Task: estimate the r²SCAN+rVV10 on r²SCAN geometries result for cleavage through a sheet of Re on Co sites in the (111) plane of CoSi2 (Fm-3m) (fluorite-type structure, 2.05 Re per nm² or 1 per 4 primitive cells of the plane, neutral cell, cut between atomic planes 1.53 Å apart, with Si outermost on both sides) (remark: not checked against measurements).
Answer: relaxed ΔW_sep per Re atom (bulk-to-surface E_seg, negative if embrittling) -0.69 eV, relative shift of the relaxed separation work from the pure-crystal value -5.9 % and relaxed work of separation W_sep (both surfaces combined) 3.61 J/m²